Calculated properties

Task: estimate the MACE-MPA-0 (machine-learned potential) result for Sc₂InTe (space group R3̄m, No. 166).
Answer: C44 53.74 GPa, VRH Poisson's ratio 0.287, polycrystalline P-wave velocity 4.150 km/s, isotropic aggregate V_S 2.267 km/s and Θ_D (elastic) 257.6 K

Q: What does MACE-MPA-0 (machine-learned potential) give for rutile VO2 (space group P42/mnm) (+2.25% shear strain between [110] and [001])?
A: The strain energy E_s is 1.396 meV/atom and the shear stress σ_s is 1.915 GPa.

Task: estimate the GGA-PBEsol result for VZnHgGa (space group Pmma).
Answer: N(E) within ~0.4 eV of E_F 0.613 states/eV per atom and E − E(Pmmm ordering) 8.385 meV/atom

Q: What does rev-vdW-DF2 give for FeS6F2 (space group P-1) (spins alternating (010) planes)?
A: The computed band gap is 0.77 eV.

Task: estimate the PBEsol+SOC result for CoCuSn (space group I4mm) (at 8 GPa).
Answer: N(E) within ~0.2 eV of E_F 0.575 states/eV per atom, maximum site-projected spin moment 0.677 Bohr magnetons and maximum absolute local orbital moment 0.069 Bohr magnetons

Task: estimate the LDA result for CdAl₂Se₄ (space group I4̄, No. 82) (on the lattice of CdAl2S4).
Answer: directional harmonic mean hole mass ⟨1/m_h*⟩⁻¹ 0.315 mₑ

Task: estimate the LDA result for NbS₂H (space group R3m, No. 160).
Answer: lowest optical phonon frequency at Γ (imaginary shown as negative) 260.4 cm⁻¹

Task: estimate the r²SCAN result for TaCo3 (space group I4/mmm).
Answer: N(E) within ~0.2 eV of E_F 1.008 states/eV per atom, shear modulus (VRH average) 140.6 GPa, Young's modulus (Voigt–Reuss–Hill average) 359.0 GPa, C11 395.2 GPa, C12 209.5 GPa and C13 198.4 GPa

Q: What does HSE06 give for TiMn₂Se₆ (space group P3̄m1, No. 164) (at 1 GPa)?
A: The maximum site-projected spin moment is 3.706 Bohr magnetons.

Q: What does WC give for Ag2ZnSiS2Te2 (space group C2)?
A: The computed band gap is 0.58 eV.

Q: What does r²SCAN give for C₈H₅ClN₄ (space group P1̄, No. 2) (+0.5% biaxial strain in the (001) plane)?
A: The effective mass of electrons is 3.71 mₑ.

Task: estimate the MACE-MPA-0 (machine-learned potential) result for Sc₂InO (space group R3̄m, No. 166).
Answer: C44 49.48 GPa, VRH Poisson's ratio 0.278, polycrystalline P-wave velocity 5.589 km/s, isotropic aggregate V_S 3.099 km/s and Θ_D (elastic) 399.1 K